When Al₄SnSb₂Te (P-42m, tetragonal) is calculated with r2SCAN, the density is 4.14 g/cc, the energy relative to competing phases is 48 meV per atom and the cohesive energy is 3.33 eV/atom.
When NaHfTaV2Ge2O (P4/nmm) is calculated with r2SCAN, the largest local moment is 0.90 μ_B, the saturation magnetization is 0.00 T, the absolute value of the spin polarization at EF is 0.00 % and the lowest energy among non-FM spin configurations, referenced to FM is -21 meV per magnetic atom.
When the (210) surface of Zr₅Pt₂In₄ (Pbam, orthorhombic) is calculated with r2SCAN, the WF is 4.09 eV.
When the (0001) surface of Mg2NCl (R-3m) is calculated with r2SCAN, the surface energy σ is 0.43 J/m2.
We ran r2SCAN on the (301) surface of MnFe₂B (Pnma, orthorhombic) and found that its surface energy σ is 2.52 J/m2.
We ran r2SCAN, against HSE06's band edges on O vacancy in Al2GeO5 (Pnnm) and found that its oxygen-vacancy donor ionization energy (EC − ED) is 3.11 eV and its min(ET − EV, EC − ET) for the deepest defect level is 2.59 eV.
When PbS (Pnma, orthorhombic) is calculated with HSE06+D3, the formation enthalpy is -0.59 eV/atom. Measurements on PbS (Fm-3m) find a formation enthalpy of -99 kJ/mol (298 K).
We ran r2SCAN on Y2OsIr3 (R-3m) and found that its modulus of rigidity (G) is 74 GPa and its Young's modulus is 200 GPa.
We ran r2SCAN+rVV10 on K₂Ba₂MgHf₂O₅F₆ (P4/nmm, tetragonal) (remark: or more) and found that its electron effective mass in the heaviest direction is 50 m_0 and its maximum eigenvalue of the hole effective-mass tensor is 50 m_0.
When Mg₆ScZr₅N₁₂ (I-4m2, tetragonal) is calculated with r2SCAN, the density is 4.96 g/cc, the energy relative to competing phases is 42 meV per atom, the cohesive energy is 5.72 eV/atom and the DOS at the Fermi level is 0.23 per eV per atom.
We ran r2SCAN on Li₂LaSiN₃ (C2/m, monoclinic) and found that its average volume per atom is 14.1 Å^3/atom.
We ran r2SCAN on Sr3LaAl2Ta2O12 (Pn-3m) (remark: the magnetic order is undecided) and found that its largest local moment is 0.16 μ_B, its saturation magnetization is 0.05 T and its absolute value of the spin polarization at EF is 80 %.
We ran r2SCAN on YVRu2 (P4/mmm) and found that its modulus of rigidity (G) is 60 GPa and its Young's modulus is 162 GPa.
We ran r2SCAN on MgNiGeO₄ (Imma, orthorhombic) and found that its compression modulus is 193 GPa.
When PtIn (C2/m, monoclinic) is calculated with r2SCAN, the formation enthalpy is -0.58 eV/atom.
When Na₉Al₇O₁₄ (P-3m1, trigonal) is calculated with r2SCAN, the magnetic moment per atom is 0.00 Bohr magnetons per atom.
When Zn₄In₃Ge₄Te₁₂ (P3m1, trigonal) is calculated with r2SCAN+rVV10, the formation enthalpy is -0.27 eV/atom.
When the (121) surface of KGeTaO₅ (P-1, triclinic) is calculated with r2SCAN (remark: on (121), next to K, O and Ta), the dissociative adsorption barrier of gas-phase H₂ (r2SCAN) is 0.1 eV, the r2SCAN H₂* dissociation barrier is 0.25 eV and the TS energy for H₂ bond scission calculated with the r2SCAN meta-GGA is 0.10 eV.
When alpha-YSF (P4/nmm, tetragonal) is calculated with r2SCAN, the magnetic moment per atom is 0.00 Bohr magnetons per atom.
When the (100) surface of CuTi₅TaO₁₃ (Cm, monoclinic) is calculated with r2SCAN (remark: may be polar), the surface energy σ is 0.61 J/m2.
We ran r2SCAN on CsSc₂ThTe₂ (P4mm, tetragonal) and found that its magnetic moment per atom is 0.00 Bohr magnetons per atom.
We ran r2SCAN on Sc₂VRe₃ (R-3m, rhombohedral) and found that its formation enthalpy is -0.35 eV/atom.
When the (001) surface of Y₉Bi₅O₅ (P4/n, tetragonal) is calculated with r2SCAN, the r2SCAN-calculated energy of nondissociative adsorption of H₂ is -0.17 eV.
We ran r2SCAN on Li2HgSnTe4 (I-4) and found that its clamped-ion permittivity ε∞ computed with the r2SCAN functional is 7.39.
We ran r2SCAN on Hf₁₀Nb₆C₁₅ (Im-3m, cubic) and found that its magnetic moment per atom is 0.00 Bohr magnetons per atom.
When the (010) surface of Sr₁₆Bi₈Sc₇RhO₄₈ (P-1, triclinic) is calculated with r2SCAN (remark: may be polar), the surface energy σ is 1.24 J/m2.
We ran learned potential, on a structure that it relaxed and DFT didn't on the (0001) surface of NiPt (R-3m) (slab: large) and found that its MLIP adsorption energy of O (MLIP-relaxed structure, no DFT relaxation) is -0.30 eV.
We ran r2SCAN on the (0001) surface of RhTi₃Se₆ (R-3, rhombohedral) (remark: on (0001), with the saddle 0.08 eV below the gas) and found that its dissociative adsorption barrier of gas-phase H₂ (r2SCAN) is 0 eV.
When TaW₃C₄ (P6₃/mmc, hexagonal) is calculated with r2SCAN, the formation enthalpy is -0.18 eV/atom.
When CsBH₄ (F-43m, cubic) is calculated with r2SCAN+rVV10, the density is 2.58 g/cc, the energy relative to competing phases is 8 meV per atom and the cohesive energy is 3.20 eV/atom. Experiment gives CsBH4 (Fm-3m) a density of 2.4 g/cm³.
When the (10-3) surface of Hf11N15 (C2/m) is calculated with r2SCAN, the surface energy σ is 1.37 J/m2.
When W₅Re₂C₇ (Amm2, orthorhombic) is calculated with r2SCAN, the average volume per atom is 10.3 Å^3/atom.